Relaxed structures from a DFT study of an As vacancy near the interface of pseudomorphic Al0.25Ga0.75As on GaAs(001)

They can include metastable forms and reference structures, such as a clean host or a free molecule. Learned potentials proposed many of the starting structures, and made any amorphous part.

A periodic cell (Al12As95Ga84, charge -3), relaxed in HSE06:
191
Lattice="11.3359 0 0 0 11.3359 0 0 0 34.0223" pbc="T T T"
As 1.442 1.385 0.709
As 7.108 1.382 0.706
As 4.283 4.226 0.71
As 9.962 4.224 0.704
As 1.444 7.041 0.703
As 7.112 7.051 0.709
As 4.286 9.896 0.706
As 9.953 9.891 0.71
Ga 5.698 2.802 2.149
Ga 8.546 5.637 2.143
Ga 0.031 8.457 2.143
Ga 5.697 8.471 2.149
Ga 2.866 11.306 2.149
Ga 8.533 11.307 2.149
Ga 0.035 2.805 2.157
Ga 2.863 5.633 2.157
As 7.138 4.214 3.534
As 1.454 9.865 3.534
As 4.279 1.389 3.554
As 9.956 1.379 3.553
As 1.445 4.223 3.567
As 4.289 7.048 3.553
As 9.96 7.044 3.563
As 7.119 9.885 3.551
Ga 2.863 2.804 5.013
Ga 8.55 2.809 4.999
Ga 0.035 5.633 5.033
Ga 5.725 5.624 4.973
Ga 2.859 8.454 4.999
Ga 8.538 8.466 4.994
Ga 0.043 11.278 4.972
Ga 5.7 11.303 4.99
As 1.452 1.333 6.366
As 7.125 1.383 6.382
As 4.334 4.215 6.367
As 9.976 4.184 6.432
As 1.484 7.028 6.433
As 7.131 7.043 6.397
As 4.285 9.878 6.382
As 9.961 9.873 6.397
Ga 2.939 0.016 7.846
Ga 5.652 2.729 7.847
Ga 8.544 5.62 7.847
Ga 0.048 8.46 7.846
Ga 5.709 8.481 7.821
Ga 8.523 11.294 7.821
Ga 0.1 2.735 7.881
Ga 2.933 5.568 7.882
As 9.91 1.367 9.224
As 7.06 4.239 9.221
Ga 1.4 4.268 9.217
As 4.301 7.094 9.224
As 1.429 9.944 9.221
As 7.077 9.927 9.226
As 4.078 1.59 9.302
As 9.968 7.035 9.27
Ga 5.574 0.094 10.538
Ga 8.503 2.836 10.619
Ga 2.833 8.502 10.619
Ga 8.508 8.496 10.63
Ga 0.06 0.067 10.709
Ga 0.078 5.591 10.748
Ga 5.602 5.609 10.709
As 1.54 1.641 11.85
As 4.028 4.131 11.852
As 7.035 1.443 12.023
As 7.065 7.092 12.041
As 9.913 9.94 12.04
As 4.225 9.97 12.024
As 9.872 4.25 12.106
As 1.419 7.133 12.106
Ga 2.736 0.115 13.335
Ga 5.553 2.932 13.335
Ga 8.469 0.03 13.421
Ga 0.029 2.77 13.386
Ga 2.899 5.641 13.387
Ga 5.639 8.535 13.422
Ga 8.456 5.676 13.473
Ga 11.328 8.549 13.473
As 4.224 1.444 14.823
As 1.402 4.266 14.835
As 9.896 1.436 14.865
As 7.017 4.255 14.863
As 4.233 7.109 14.865
As 9.904 7.1 14.877
As 7.066 9.939 14.863
As 1.414 9.987 14.863
Ga 5.634 0.035 16.237
Ga 2.814 2.854 16.236
Ga 8.467 2.853 16.249
Ga 2.815 8.537 16.25
Ga 11.311 0.027 16.269
Ga -0.001 5.669 16.251
Ga 5.642 5.693 16.269
Ga 8.485 8.52 16.268
As 1.403 1.44 17.699
As 7.061 1.429 17.695
As 4.228 4.265 17.699
As 9.902 4.264 17.691
As 1.404 7.102 17.691
As 7.07 7.099 17.706
As 4.239 9.943 17.695
As 9.905 9.934 17.706
Ga 2.818 0.018 19.099
Ga 8.483 0.015 19.101
Ga 5.65 2.849 19.099
Ga 11.32 2.85 19.1
Ga 2.817 5.683 19.1
Ga 8.493 5.679 19.102
Ga 5.653 8.521 19.101
Ga 11.324 8.511 19.102
As 4.242 1.426 20.543
As 9.91 1.424 20.54
As 1.405 4.263 20.543
As 7.076 4.258 20.541
As 4.243 7.094 20.54
As 9.913 7.09 20.544
As 1.409 9.927 20.541
As 7.075 9.928 20.545
Al 5.659 0.008 21.946
Al 11.329 0.006 21.943
Ga 2.825 2.842 21.949
Ga 8.495 2.84 21.949
Al 5.662 5.675 21.943
Al 11.329 5.674 21.949
Ga 2.828 8.509 21.949
Ga 8.496 8.508 21.95
As 1.411 1.414 23.375
As 7.08 1.414 23.377
As 4.254 4.257 23.375
As 9.922 4.255 23.377
As 1.413 7.082 23.377
As 7.08 7.081 23.376
As 4.254 9.924 23.377
As 9.922 9.924 23.376
Ga 2.834 -0.001 24.791
Ga 0 2.832 24.792
Ga 5.668 2.834 24.791
Ga 2.835 5.667 24.792
Ga 8.502 5.667 24.792
Ga 0.001 8.501 24.792
Ga 5.669 8.501 24.791
Ga 8.502 11.335 24.791
As 4.257 1.41 26.218
As 9.925 1.41 26.219
As 1.424 4.244 26.219
As 7.092 4.244 26.219
As 4.258 7.078 26.219
As 9.926 7.078 26.219
As 1.424 9.912 26.219
As 7.092 9.912 26.219
Ga 2.842 2.825 27.642
Ga 8.51 2.825 27.641
Al 0.008 5.659 27.631
Al 5.677 5.659 27.63
Ga 2.842 8.493 27.641
Ga 8.511 8.493 27.642
Al 0.008 11.327 27.631
Al 5.676 11.328 27.631
As 1.427 1.396 29.051
As 7.095 1.398 29.052
As 4.272 4.241 29.051
As 9.938 4.24 29.052
As 1.427 7.066 29.052
As 7.095 7.065 29.052
As 4.27 9.909 29.052
As 9.939 9.909 29.052
Ga 0.016 2.815 30.479
Ga 5.685 2.818 30.482
Ga 2.852 5.652 30.479
Ga 8.518 5.651 30.482
Ga 0.016 8.486 30.482
Ga 5.684 8.485 30.48
Ga 2.85 11.319 30.482
Ga 8.518 11.32 30.48
As 4.272 1.395 31.895
As 9.94 1.394 31.896
As 1.442 4.225 31.889
As 7.107 4.229 31.897
As 4.273 7.063 31.896
As 9.941 7.063 31.895
As 1.439 9.896 31.897
As 7.107 9.896 31.893
Ga 2.858 2.811 33.332
Ga 8.527 2.81 33.334
Al 0.028 5.639 33.311
Al 5.691 5.644 33.322
Ga 2.858 8.477 33.334
Ga 8.525 8.479 33.331
Al 0.024 11.312 33.322
Al 5.692 11.312 33.316

A periodic cell (Al12As95Ga84, charge -1), relaxed in HSE06:
191
Lattice="11.3359 0 0 0 11.3359 0 0 0 34.0223" pbc="T T T"
As 1.384 1.446 0.716
As 7.046 1.447 0.73
As 4.223 4.284 0.716
As 9.884 4.287 0.731
As 1.381 7.12 0.732
As 7.053 7.106 0.717
As 4.222 9.958 0.73
As 9.898 9.951 0.717
Ga 8.479 0.031 2.144
Ga 5.638 8.525 2.144
Ga 2.8 0.044 2.161
Ga 5.624 2.869 2.161
Ga 11.313 2.872 2.15
Ga 2.797 5.692 2.15
Ga 8.45 5.693 2.169
Ga 11.311 8.554 2.169
As 7.05 9.954 3.548
As 4.195 1.474 3.591
As 9.892 1.455 3.556
As 1.393 4.276 3.575
As 7.009 4.29 3.595
As 4.213 7.113 3.556
As 9.896 7.109 3.556
As 1.378 9.995 3.595
Ga 5.629 0.039 4.97
Ga 11.321 0.116 5.046
Ga 8.469 2.867 4.971
Ga 5.553 5.684 5.046
Ga 11.309 5.696 4.996
Ga 2.801 8.535 4.971
Ga 8.473 8.531 4.957
Ga 2.786 2.883 5.067
As 7.044 1.452 6.384
As 9.898 4.251 6.385
As 1.417 7.107 6.385
As 7.04 7.12 6.361
As 4.216 9.96 6.384
As 9.884 9.965 6.361
As 1.324 1.577 6.547
As 4.091 4.345 6.547
Ga 8.486 5.706 7.74
Ga 11.298 8.519 7.74
Ga 2.756 0.019 7.789
Ga 8.465 0.012 7.789
Ga 5.649 2.914 7.789
Ga 5.656 8.539 7.789
Ga 11.271 3.077 8.135
Ga 2.59 5.734 8.137
As 10.039 6.966 9.141
As 4.296 1.373 9.166
As 9.865 1.379 9.218
As 7.131 4.246 9.203
As 4.289 7.14 9.218
As 1.422 9.873 9.203
As 7.143 9.861 9.204
Ga 0.493 5.173 9.655
Ga 5.716 5.686 10.565
Ga 8.609 8.396 10.597
Ga 5.727 11.277 10.631
Ga 11.318 11.289 10.565
Ga 8.553 2.838 10.673
Ga 2.831 8.452 10.674
Ga 3.098 2.571 10.868
As 10.126 4.32 11.819
As 1.347 6.879 11.818
As 1.381 1.366 12.045
As 7.105 1.397 12.038
As 4.302 4.288 12.045
As 7.139 7.046 12.028
As 4.272 9.899 12.039
As 9.959 9.865 12.028
Ga 8.639 5.596 13.332
Ga 0.073 8.366 13.333
Ga 11.302 2.882 13.392
Ga 2.787 5.703 13.392
Ga 5.706 8.472 13.431
Ga 8.532 11.298 13.431
Ga 5.708 2.807 13.461
Ga 2.862 11.296 13.462
As 9.951 1.398 14.833
As 1.439 4.23 14.84
As 7.16 4.244 14.816
As 9.955 7.049 14.828
As 4.271 7.053 14.833
As 1.425 9.844 14.817
As 4.263 1.405 14.869
As 7.111 9.894 14.857
Ga 5.709 5.643 16.233
Ga 8.537 8.467 16.248
Ga 0.025 11.296 16.233
Ga 2.842 2.826 16.271
Ga 8.529 2.805 16.255
Ga 0.025 5.644 16.254
Ga 2.863 8.475 16.255
Ga 5.691 11.314 16.268
As 1.428 1.387 17.677
As 7.104 1.401 17.687
As 4.282 4.24 17.677
As 9.94 4.232 17.683
As 1.437 7.064 17.684
As 7.106 7.063 17.677
As 4.268 9.9 17.687
As 9.941 9.898 17.677
Ga 0.014 2.81 19.097
Ga 5.684 2.82 19.101
Ga 8.519 5.648 19.098
Ga 2.858 5.654 19.097
Ga 0.02 8.485 19.098
Ga 5.688 8.482 19.097
Ga 2.848 11.32 19.101
Ga 8.522 11.316 19.097
As 4.261 1.407 20.528
As 9.928 1.404 20.53
As 1.431 4.237 20.521
As 7.096 4.241 20.531
As 4.264 7.076 20.531
As 9.93 7.074 20.526
As 1.427 9.908 20.531
As 7.097 9.907 20.527
Al 0.011 5.657 21.937
Al 5.678 5.66 21.943
Ga 8.512 8.492 21.95
Al 0.009 11.327 21.943
Al 5.678 11.327 21.939
Ga 2.842 2.826 21.95
Ga 8.51 2.824 21.951
Ga 2.844 8.494 21.951
As 1.415 1.41 23.369
As 7.082 1.409 23.369
As 4.258 4.253 23.369
As 9.928 4.253 23.367
As 1.415 7.077 23.367
As 7.084 7.078 23.369
As 4.259 9.922 23.369
As 9.926 9.92 23.369
Ga 2.835 0 24.792
Ga 8.503 -0.001 24.792
Ga 0.001 2.834 24.792
Ga 5.668 2.833 24.792
Ga 2.835 5.667 24.792
Ga 8.504 5.667 24.792
Ga 0.001 8.501 24.792
Ga 5.669 8.502 24.792
As 4.245 1.424 26.218
As 9.913 1.423 26.216
As 1.412 4.257 26.217
As 7.079 4.257 26.217
As 4.245 7.091 26.216
As 9.913 7.091 26.217
As 1.412 9.925 26.217
As 7.08 9.924 26.217
Al 5.661 0.008 27.632
Al 11.329 0.009 27.634
Ga 2.826 2.843 27.646
Ga 8.494 2.841 27.643
Al 5.66 5.676 27.633
Al 11.329 5.676 27.632
Ga 2.827 8.51 27.643
Ga 8.495 8.51 27.644
As 1.397 1.428 29.059
As 7.067 1.426 29.056
As 4.24 4.271 29.059
As 9.909 4.27 29.055
As 1.399 7.095 29.055
As 7.066 7.095 29.057
As 4.243 9.938 29.056
As 9.91 9.939 29.057
Ga 2.819 0.016 30.483
Ga 8.486 0.016 30.486
Ga 5.653 2.849 30.483
Ga 11.318 2.853 30.487
Ga 2.815 5.686 30.487
Ga 8.486 5.683 30.483
Ga 5.652 8.519 30.486
Ga 11.321 8.518 30.483
As 4.23 1.438 31.904
As 9.895 1.441 31.907
As 1.389 4.279 31.909
As 7.064 4.272 31.903
As 4.228 7.11 31.907
As 9.898 7.107 31.902
As 1.397 9.941 31.903
As 7.063 9.941 31.908
Al 5.644 0.025 33.329
Al 11.315 0.025 33.321
Ga 2.809 2.859 33.329
Ga 8.476 2.859 33.34
Al 5.643 5.69 33.322
Al 11.306 5.699 33.336
Ga 2.81 8.528 33.34
Ga 8.481 8.523 33.334

A periodic cell (Al12As95Ga84, net moment 1 μB), relaxed in HSE06:
191
Lattice="11.3359 0 0 0 11.3359 0 0 0 34.0223" pbc="T T T"
As 1.394 1.436 0.715
As 7.059 1.442 0.724
As 4.236 4.278 0.716
As 9.893 4.282 0.723
As 1.389 7.118 0.726
As 7.06 7.102 0.714
As 4.23 9.95 0.722
As 9.906 9.949 0.715
Ga 8.487 0.028 2.136
Ga 11.32 2.865 2.135
Ga 2.807 5.689 2.134
Ga 5.645 8.522 2.134
Ga 2.809 0.029 2.151
Ga 5.644 2.864 2.152
Ga 8.464 5.69 2.153
Ga 11.319 8.55 2.158
As 7.06 9.948 3.544
As 4.214 1.457 3.574
As 9.904 1.452 3.554
As 1.4 4.272 3.56
As 7.04 4.282 3.592
As 4.22 7.107 3.551
As 9.9 7.11 3.551
As 1.389 9.979 3.598
Ga 5.643 0.029 4.961
Ga 11.323 0.101 5.031
Ga 2.802 2.868 5.018
Ga 8.492 2.858 4.978
Ga 5.585 5.689 5.015
Ga 11.314 5.693 4.969
Ga 2.814 8.52 4.975
Ga 8.48 8.532 4.953
As 7.058 1.446 6.38
As 9.915 4.278 6.398
As 1.396 7.093 6.392
As 7.047 7.119 6.362
As 4.222 9.954 6.38
As 9.894 9.959 6.366
As 1.357 1.566 6.515
As 4.133 4.309 6.489
Ga 2.771 0.017 7.782
Ga 8.486 0.026 7.784
Ga 5.66 2.895 7.781
Ga 8.48 5.711 7.753
Ga 5.646 8.528 7.782
Ga 11.298 8.519 7.758
Ga 2.638 5.674 8.011
Ga 11.332 3.081 8.058
As 4.283 1.387 9.163
As 9.909 1.42 9.21
As 7.118 4.25 9.198
As 9.985 7.015 9.165
As 4.257 7.099 9.207
As 1.418 9.889 9.198
As 7.121 9.888 9.192
Ga 0.301 5.307 10.047
Ga 8.525 2.825 10.644
Ga 5.701 5.678 10.573
Ga 8.56 8.441 10.599
Ga 2.833 8.466 10.639
Ga 5.707 11.291 10.626
Ga 11.323 11.304 10.573
Ga 3.065 2.604 10.836
As 1.378 6.913 11.849
As 10.062 4.279 11.871
As 1.388 1.373 12.042
As 7.099 1.395 12.033
As 4.296 4.278 12.042
As 7.114 7.063 12.018
As 4.262 9.896 12.029
As 9.94 9.885 12.017
Ga 0.031 8.388 13.341
Ga 11.322 2.861 13.415
Ga 8.599 5.635 13.353
Ga 2.8 5.676 13.409
Ga 5.691 8.478 13.438
Ga 8.523 11.305 13.439
Ga 5.702 2.803 13.462
Ga 2.859 11.296 13.46
As 9.941 1.402 14.836
As 1.433 4.231 14.849
As 7.15 4.244 14.814
As 4.259 7.058 14.834
As 9.946 7.054 14.833
As 1.418 9.843 14.807
As 4.26 1.401 14.865
As 7.102 9.897 14.857
Ga 5.699 5.645 16.237
Ga 0.019 11.295 16.235
Ga 2.842 2.82 16.278
Ga 8.523 2.812 16.263
Ga 0.018 5.646 16.266
Ga 2.851 8.477 16.261
Ga 8.526 8.474 16.259
Ga 5.685 11.315 16.275
As 1.424 1.384 17.673
As 7.099 1.403 17.686
As 4.277 4.239 17.675
As 9.934 4.234 17.686
As 1.43 7.067 17.686
As 7.098 7.063 17.676
As 4.261 9.9 17.684
As 9.936 9.901 17.677
Ga 0.011 2.809 19.099
Ga 5.681 2.821 19.106
Ga 2.854 5.654 19.1
Ga 8.512 5.651 19.104
Ga 0.014 8.487 19.104
Ga 5.681 8.483 19.1
Ga 2.844 11.319 19.105
Ga 8.517 11.319 19.101
As 4.258 1.407 20.526
As 9.926 1.405 20.529
As 1.429 4.235 20.518
As 7.093 4.24 20.53
As 4.26 7.075 20.528
As 9.925 7.075 20.526
As 1.425 9.908 20.53
As 7.094 9.906 20.523
Al 0.009 5.656 21.936
Al 5.675 5.659 21.944
Al 0.007 11.327 21.944
Al 5.675 11.326 21.939
Ga 2.841 2.825 21.952
Ga 8.509 2.825 21.954
Ga 2.842 8.493 21.954
Ga 8.509 8.493 21.952
As 1.415 1.409 23.367
As 7.082 1.408 23.366
As 4.257 4.252 23.367
As 9.928 4.252 23.365
As 1.414 7.074 23.364
As 7.083 7.077 23.367
As 4.259 9.921 23.366
As 9.925 9.919 23.367
Ga 0.001 2.833 24.791
Ga 5.669 2.832 24.791
Ga 2.835 5.666 24.79
Ga 8.504 5.666 24.79
Ga 0.001 8.499 24.79
Ga 5.669 8.501 24.791
Ga 2.836 11.335 24.791
Ga 8.503 11.334 24.791
As 4.247 1.421 26.215
As 9.915 1.421 26.214
As 1.414 4.254 26.214
As 7.082 4.254 26.214
As 4.247 7.088 26.214
As 9.915 7.089 26.214
As 1.414 9.922 26.214
As 7.082 9.922 26.214
Al 5.664 0.005 27.629
Al 11.332 0.006 27.63
Ga 2.829 2.84 27.641
Ga 8.498 2.839 27.64
Al 5.663 5.673 27.629
Al 11.332 5.673 27.629
Ga 2.83 8.507 27.64
Ga 8.497 8.508 27.64
As 1.402 1.425 29.056
As 7.071 1.422 29.053
As 4.245 4.267 29.055
As 9.915 4.267 29.053
As 1.403 7.091 29.053
As 7.07 7.092 29.054
As 4.247 9.934 29.053
As 9.914 9.935 29.054
Ga 2.824 0.013 30.477
Ga 8.491 0.013 30.479
Ga 5.658 2.846 30.477
Ga 11.325 2.85 30.481
Ga 2.821 5.681 30.48
Ga 8.491 5.681 30.477
Ga 5.657 8.516 30.48
Ga 11.326 8.515 30.476
As 4.237 1.434 31.9
As 9.902 1.436 31.902
As 1.399 4.273 31.909
As 7.07 4.268 31.898
As 4.235 7.104 31.902
As 9.904 7.103 31.899
As 1.402 9.937 31.898
As 7.07 9.937 31.905
Al 5.651 0.021 33.322
Al 11.322 0.021 33.313
Ga 2.82 2.852 33.325
Ga 8.484 2.855 33.327
Al 5.651 5.686 33.313
Al 11.314 5.695 33.326
Ga 2.816 8.523 33.327
Ga 8.488 8.52 33.326

A periodic cell (Al12As95Ga84, charge -2, net moment 1 μB), relaxed in HSE06:
191
Lattice="11.3359 0 0 0 11.3359 0 0 0 34.0223" pbc="T T T"
As 1.413 1.413 0.732
As 7.073 1.427 0.728
As 4.243 4.27 0.72
As 9.93 4.263 0.719
As 1.401 7.11 0.74
As 7.079 7.086 0.724
As 4.248 9.931 0.725
As 9.922 9.94 0.723
Ga 8.504 0.018 2.16
Ga 5.649 2.847 2.162
Ga 0.01 2.85 2.165
Ga 2.818 5.677 2.165
Ga 8.511 5.676 2.156
Ga 5.657 8.504 2.158
Ga 0 8.551 2.191
Ga 2.825 11.325 2.183
As 4.229 1.427 3.575
As 9.931 1.429 3.57
As 1.414 4.263 3.585
As 7.079 4.265 3.552
As 4.229 7.101 3.57
As 9.928 7.1 3.566
As 7.079 9.93 3.554
As 1.409 9.951 3.645
Ga 5.652 -0.001 4.987
Ga 2.825 2.841 5.042
Ga 8.499 2.844 4.978
Ga 0.008 5.702 5.028
Ga 5.65 5.677 4.984
Ga 8.508 8.523 4.982
Ga 0.024 0.106 5.093
Ga 2.794 8.449 5.069
As 7.109 1.393 6.375
As 4.27 4.255 6.401
As 9.883 4.283 6.376
As 7.047 7.131 6.369
As 9.947 9.913 6.399
As 4.21 9.95 6.404
As 1.488 6.942 6.529
As 1.346 1.616 6.571
Ga 2.804 0.074 7.819
Ga 5.685 2.812 7.773
Ga 8.467 5.708 7.763
Ga 0.031 8.45 7.794
Ga 5.622 8.51 7.817
Ga 8.53 11.333 7.814
Ga 0.001 3.286 8.15
Ga 2.74 5.235 8.151
As 4.204 1.51 9.225
As 9.932 1.456 9.184
As 7.089 4.25 9.198
As 4.229 7.028 9.17
As 9.973 6.998 9.197
As 1.42 9.916 9.205
As 7.086 9.915 9.203
Ga 0.051 5.112 10.21
Ga 2.744 3.327 10.308
Ga 5.617 0.008 10.597
Ga 0.032 0.062 10.6
Ga 8.473 2.787 10.62
Ga 5.69 5.702 10.611
Ga 2.809 8.419 10.592
Ga 8.557 8.479 10.593
As 1.339 6.87 11.826
As 1.502 1.569 11.874
As 7.06 1.374 12.033
As 9.905 4.207 12.008
As 4.293 4.267 12.023
As 7.118 7.104 12.025
As 4.215 9.892 11.998
As 9.963 9.919 11.996
Ga 2.806 0.054 13.336
Ga 0.037 8.395 13.307
Ga 0.018 2.798 13.376
Ga 5.668 2.821 13.424
Ga 2.828 5.676 13.364
Ga 8.522 5.66 13.41
Ga 5.662 8.507 13.414
Ga 8.52 11.306 13.416
As 4.238 1.404 14.835
As 9.935 1.4 14.834
As 1.423 4.242 14.819
As 7.099 4.24 14.844
As 4.241 7.079 14.829
As 9.942 7.074 14.83
As 1.419 9.891 14.758
As 7.089 9.908 14.848
Ga 2.826 2.829 16.24
Ga 8.521 2.824 16.246
Ga 0.018 5.653 16.237
Ga 5.664 5.658 16.235
Ga 2.836 8.516 16.22
Ga 8.514 8.485 16.243
Ga 0.009 11.29 16.211
Ga 5.666 11.334 16.245
As 1.414 1.39 17.66
As 7.09 1.412 17.675
As 4.25 4.243 17.675
As 9.933 4.244 17.679
As 1.425 7.087 17.666
As 7.086 7.071 17.672
As 4.253 9.914 17.676
As 9.927 9.906 17.676
Ga 0.008 2.816 19.083
Ga 5.671 2.83 19.087
Ga 2.837 5.667 19.084
Ga 8.507 5.658 19.087
Ga 0.007 8.491 19.088
Ga 5.672 8.494 19.084
Ga 2.836 11.331 19.087
Ga 8.507 11.328 19.085
As 4.253 1.412 20.523
As 9.922 1.41 20.523
As 1.42 4.243 20.519
As 7.088 4.246 20.525
As 4.255 7.08 20.523
As 9.922 7.077 20.523
As 1.419 9.914 20.524
As 7.088 9.913 20.521
Ga 2.838 2.832 21.94
Ga 8.505 2.829 21.942
Al 0.003 5.66 21.932
Al 5.671 5.665 21.934
Ga 2.838 8.498 21.941
Ga 8.505 8.497 21.941
Al 0.003 11.331 21.935
Al 5.671 11.332 21.933
As 1.415 1.411 23.364
As 7.082 1.41 23.364
As 4.257 4.254 23.365
As 9.925 4.252 23.365
As 1.414 7.077 23.363
As 7.083 7.079 23.365
As 4.257 9.922 23.364
As 9.925 9.921 23.365
Ga 2.836 -0.001 24.787
Ga 8.504 -0.001 24.787
Ga 0.002 2.833 24.787
Ga 5.67 2.833 24.788
Ga 2.836 5.667 24.787
Ga 8.504 5.667 24.787
Ga 0.002 8.5 24.787
Ga 5.67 8.501 24.787
As 4.251 1.418 26.215
As 9.919 1.418 26.215
As 1.417 4.252 26.215
As 7.086 4.252 26.215
As 4.251 7.086 26.214
As 9.919 7.086 26.215
As 1.417 9.92 26.215
As 7.085 9.92 26.215
Al 0.001 0.003 27.632
Al 5.668 0.002 27.631
Ga 2.834 2.836 27.643
Ga 8.503 2.836 27.643
Al 0.001 5.671 27.631
Al 5.669 5.671 27.631
Ga 2.834 8.504 27.643
Ga 8.502 8.504 27.643
As 1.41 1.419 29.058
As 7.079 1.416 29.055
As 4.255 4.26 29.055
As 9.922 4.262 29.055
As 1.411 7.084 29.057
As 7.078 7.085 29.056
As 4.255 9.929 29.056
As 9.922 9.928 29.055
Ga 2.833 0.006 30.487
Ga 8.501 0.005 30.487
Ga 5.667 2.839 30.487
Ga 11.334 2.844 30.49
Ga 2.833 5.672 30.488
Ga 8.501 5.675 30.487
Ga -0.001 8.508 30.486
Ga 5.666 8.508 30.488
As 4.249 1.424 31.906
As 9.915 1.426 31.905
As 1.415 4.261 31.911
As 7.083 4.258 31.904
As 4.247 7.093 31.906
As 9.916 7.094 31.905
As 1.415 9.926 31.905
As 7.083 9.927 31.908
Al -0.001 0.012 33.328
Al 5.665 0.009 33.333
Ga 2.829 2.837 33.345
Ga 8.499 2.844 33.343
Al 0.001 5.688 33.336
Al 5.665 5.675 33.329
Ga 2.829 8.509 33.344
Ga 8.5 8.511 33.345
